Calculated properties

At the r²SCAN+rVV10 level, a neutral Li vacancy in Li3BaTa4O12 in Im-3 (40-atom cell, from the pure elements) shows a defect formation enthalpy ΔHf of 1.67 eV. At the GGA-PBEsol level, a neutral Zn-on-Mg antisite (Zn_Mg) in tetragonal Zn6TiMg in P4/mmm, #123 (32-atom cell, μi = μi(pure element)) shows a defect formation enthalpy ΔHf of 0.32 eV. At the r2SCAN meta-GGA level, the neutral Rh vacancy (V_Rh) (site 2 of 2) in orthorhombic ordered W0.5Mo0.5Rh in Pmm2, #25 (32-atom cell, μi = μi(pure element)) shows a defect formation enthalpy ΔHf of 3.40 eV. At the GGA-PBEsol level, a neutral C vacancy in Zr3C2S in P63/mmc (48-atom cell, from the pure elements) shows a defect formation enthalpy ΔHf of 2.37 eV. According to vdW-DF-cx, the neutral Nb vacancy (V_Nb) (site 2 of 2) in alpha-niobium(IV) oxide in I41/a, #88 (Nb-rich environment, 48 atoms per supercell) (remark: doubtful: it includes the strain energy of another functional's geometry) has a defect formation enthalpy ΔHf of 3.20 eV. At the r²SCAN+rVV10+SOC level, the neutral Al vacancy (V_Al) (next to 4 Ag and 6 Al) in monoclinic Al7Ag5Y in C2, #5 (26-atom cell, μi = μi(pure element)) (remark: doubtful: it includes the strain energy of another functional's geometry) shows a defect formation enthalpy ΔHf of 0.70 eV. According to MACE-MPA-0 (machine-learned potential), a neutral Zr-on-Mg antisite (Zr_Mg) in hexagonal Pd3Zr3Mg2 in P63/mcm, #193 (32-atom cell, μi = μi(pure element)) has a defect formation enthalpy ΔHf of 0.51 eV. At the r2SCAN meta-GGA level, a neutral Sn vacancy (next to 2 Mg and 10 Sn) in MgSn5 in P-62m (36-atom cell, Mg-rich) (remark: doubtful: the cells may differ in a second way, such as a distortion that only some of them made, so their differences needn't come from the stated change) shows a defect formation enthalpy ΔHf of 0.28 eV. At the GGA-PBEsol level, a neutral Cu interstitial (Cu_i) in monoclinic HgAg2SiSe2Te2 in C2, #5 (32-atom cell, μi = μi(pure element)) (remark: doubtful) shows a defect formation enthalpy ΔHf of 0.94 eV. At the MACE-MPA-0 (machine-learned potential) level, the neutral O vacancy (V_O) (3-fold site) in monoclinic ZrLaBa2O6 in C2/m, #12 (30-atom cell, μi = μi(pure element)) shows a defect formation enthalpy ΔHf of -0.64 eV. At the BEEF-vdW level, a neutral Cu interstitial (Cu_i) in trigonal NiBa3Sb2O9 in P-3m1, #164 (30-atom cell, μi = μi(pure element)) (remark: doubtful: it includes the strain energy of another functional's geometry) shows a defect formation enthalpy ΔHf of 3.39 eV. According to r²SCAN+D3(BJ), a neutral Si-on-Te antisite (Si_Te) in rhombohedral Na2SiTeO6 in R3, #146 (40-atom cell, μi = μi(pure element)) (remark: doubtful: it includes the strain energy of another functional's geometry) has a defect formation enthalpy ΔHf of -1.08 eV. According to GGA-PBEsol, the neutral Se vacancy (V_Se) (site 1 of 2) in orthorhombic BiSc4Se3 in Pmmm, #47 (32-atom cell, μi = μi(pure element)) has a defect formation enthalpy ΔHf of 3.96 eV. According to SevenNet-l3i5 (machine-learned potential), a neutral B vacancy in In2AlBSb4 in P1 (32-atom cell, from the pure elements) has a defect formation enthalpy ΔHf of -1.76 eV. According to r²SCAN+D3(BJ), the neutral As vacancy (V_As) (site 3 of 4) in monoclinic AlGa6As4Sb3 in Cm, #8 (42-atom cell, μi = μi(pure element)) (remark: doubtful: it includes the strain energy of another functional's geometry) has a defect formation enthalpy ΔHf of 3.70 eV. At the GGA-PBEsol level, a neutral As-on-Sb antisite (As_Sb) (site 2 of 2) in triclinic Ga7As5Sb2 in P1, #1 (28-atom cell, μi = μi(pure element)) shows a defect formation enthalpy ΔHf of -0.45 eV.